{"formula": "Y-Co-Sn compound YCoSn", "sg": "Pnma", "xc": "DFT-r2SCAN", "Pugh's ductility index (B/G)": 1.52, "longitudinal acoustic velocity [km/s]": 4.57, "speed of sound (transverse waves) [km/s]": 2.70, "mean acoustic wave velocity [km/s]": 3.00, "T_Debye [K]": 323, "glass limit of κ_lat [W/mK]": 0.73}
{"formula": "CdZnSi₂P₄", "sg": "I4̄", "xc": "DFT-r2SCAN", "Pugh's ductility index (B/G)": 1.75, "longitudinal acoustic velocity [km/s]": 6.46, "speed of sound (transverse waves) [km/s]": 3.68, "mean acoustic wave velocity [km/s]": 4.09, "T_Debye [K]": 448, "glass limit of κ_lat [W/mK]": 1.0}
{"formula": "chromium vanadium telluride CrVTe₄", "sg": "C2/m", "xc": "r²SCAN+rVV10", "remark": "metallic, and in good metals electrons carry most of the heat", "Pugh's ductility index (B/G)": 2.13, "longitudinal acoustic velocity [km/s]": 3.11, "speed of sound (transverse waves) [km/s]": 1.67, "mean acoustic wave velocity [km/s]": 1.87, "T_Debye [K]": 188, "glass limit of κ_lat [W/mK]": 0.41}
{"formula": "CsNdO2", "sg": "P63/mmc", "xc": "DFT-r2SCAN", "Pugh's ductility index (B/G)": 2.08, "longitudinal acoustic velocity [km/s]": 4.45, "speed of sound (transverse waves) [km/s]": 2.41, "mean acoustic wave velocity [km/s]": 2.69, "T_Debye [K]": 293, "glass limit of κ_lat [W/mK]": 0.69}
{"formula": "Bi₆ZnO₇(PO₄)₂", "sg": "C2", "xc": "DFT-r2SCAN", "Pugh's ductility index (B/G)": 2.23, "longitudinal acoustic velocity [km/s]": 3.43, "speed of sound (transverse waves) [km/s]": 1.82, "mean acoustic wave velocity [km/s]": 2.03, "T_Debye [K]": 249, "glass limit of κ_lat [W/mK]": 0.67}
{"formula": "Na2Sb(SO4)F3", "sg": "Cmce", "xc": "DFT-r2SCAN", "Pugh's ductility index (B/G)": 2.32, "longitudinal acoustic velocity [km/s]": 4.00, "speed of sound (transverse waves) [km/s]": 2.09, "mean acoustic wave velocity [km/s]": 2.34, "T_Debye [K]": 292, "glass limit of κ_lat [W/mK]": 0.80}
{"formula": "Mg-Ta-Ir compound Mg₂Ta₂Ir₃", "sg": "R3̄m", "xc": "DFT-r2SCAN", "remark": "metallic, and in good metals electrons carry most of the heat", "Pugh's ductility index (B/G)": 2.10, "longitudinal acoustic velocity [km/s]": 4.35, "speed of sound (transverse waves) [km/s]": 2.35, "mean acoustic wave velocity [km/s]": 2.62, "T_Debye [K]": 300, "glass limit of κ_lat [W/mK]": 0.74}
{"formula": "Sr-Rh-Ag compound Sr₄RhAg₂", "sg": "C2/m", "xc": "DFT-r2SCAN", "remark": "metallic, and in good metals electrons carry most of the heat", "Pugh's ductility index (B/G)": 2.24, "longitudinal acoustic velocity [km/s]": 3.00, "speed of sound (transverse waves) [km/s]": 1.59, "mean acoustic wave velocity [km/s]": 1.78, "T_Debye [K]": 164, "glass limit of κ_lat [W/mK]": 0.33}
{"formula": "Hf-Pt-Zn compound Hf₂PtZn", "sg": "Amm2", "xc": "DFT-r2SCAN", "remark": "metallic, and in good metals electrons carry most of the heat", "Pugh's ductility index (B/G)": 2.66, "longitudinal acoustic velocity [km/s]": 4.07, "speed of sound (transverse waves) [km/s]": 2.04, "mean acoustic wave velocity [km/s]": 2.29, "T_Debye [K]": 258, "glass limit of κ_lat [W/mK]": 0.65}
{"formula": "Fe₄(PO₄)₃", "sg": "Cc", "xc": "r²SCAN+U", "Pugh's ductility index (B/G)": 2.71, "longitudinal acoustic velocity [km/s]": 6.98, "speed of sound (transverse waves) [km/s]": 3.47, "mean acoustic wave velocity [km/s]": 3.90, "T_Debye [K]": 509, "glass limit of κ_lat [W/mK]": 1.5}
{"formula": "FeIn₂Te₃Se", "sg": "P1", "xc": "r²SCAN+rVV10", "Pugh's ductility index (B/G)": 1.95, "longitudinal acoustic velocity [km/s]": 3.02, "speed of sound (transverse waves) [km/s]": 1.67, "mean acoustic wave velocity [km/s]": 1.86, "T_Debye [K]": 175, "glass limit of κ_lat [W/mK]": 0.35}
{"formula": "HgInAsSe", "sg": "R3m", "xc": "r²SCAN+rVV10", "Pugh's ductility index (B/G)": 2.72, "longitudinal acoustic velocity [km/s]": 3.50, "speed of sound (transverse waves) [km/s]": 1.74, "mean acoustic wave velocity [km/s]": 1.95, "T_Debye [K]": 190, "glass limit of κ_lat [W/mK]": 0.42}